DFT results

| crystal | space group | system | theory | remark | energy of formation [eV per atom] |
|---|---|---|---|---|---|
| MgZn2O3 | C2 | C2 order with 50% unlike pairs | MACE-MPA-0 (machine-learned potential) | - | -1.97 |
| WVSe$_3$Te | P3m1 | - | DFT-PBEsol | doubtful: it includes the strain energy of another functional's geometry | -0.47 |
| GaAlSe$_3$ | C2/m | - | vdW-DF-C09 | doubtful: it includes the strain energy of another functional's geometry | -0.70 |
| GdCr4Al8 | I4/mmm | - | PBE+U | - | -0.20 |
| SnSSe | Cc | - | MACE-MPA-0+D3(BJ) (machine-learned potential) | - | -0.38 |
| Hf$_2$CS$_2$ | I4/mmm | - | MACE-MPA-0 (machine-learned potential) | doubtful: it includes the strain energy of another functional's geometry | -0.87 |
| Zr$_2$VN$_3$ | P$\bar{3}$m1 | - | WC | doubtful | -1.84 |
| Ga4SbAs3 | P-43m | - | PBE+D3 | - | -0.30 |
| VNiAu | Imm2 | - | DFT-PBEsol | - | -0.12 |
| L12 VIr$_3$ | - | - | SCAN | - | -0.65 |
| AgBSn | P6$_3$/mmc | - | DFT-PBEsol | - | 0.78 |
| VHfZrNbO8 | I-4 | - | r2SCAN+D3(BJ) | - | -3.27 |
| Sn$_4$S$_2$SeTe | C2/m | - | DFT-PBE | - | -0.35 |
| K2GdNb5O15 | Cmmm | - | PBE+U | - | -3.09 |
| RbInCu$_2$O$_4$ | Amm2 | - | DFT-PBE | doubtful: it includes the strain energy of another functional's geometry | -0.69 |
| ErMn$_8$Si$_3$ | C2/c | - | DFT-PBE | - | -0.32 |
| K$_2$GeAs$_2$ | Ibam | - | DFT-PBE | - | -0.41 |
| MnCoPt$_3$Ni$_3$ | P$\bar{4}$m2 | - | DFT-r2SCAN | doubtful: it includes the strain energy of another functional's geometry | -0.26 |
| Sr$_3$Si$_2$As$_4$ | C2/c | - | LAK | - | -0.91 |
| KNa3GdPb6 | P63/mmc | - | PBE+U | - | -0.21 |
| CNa4PbTe | R3m | - | DFT-PBE | - | 0.08 |
| NiPt$_3$Al$_6$ | P3m1 | - | DFT-PBE | doubtful: it includes the strain energy of another functional's geometry | -0.86 |
| InGa$_3$As$_2$Sb$_2$ | Cmm2 | - | DFT-PBE | - | -0.19 |
| LiSnVO4 | Imma | - | PBE+U | - | -2.33 |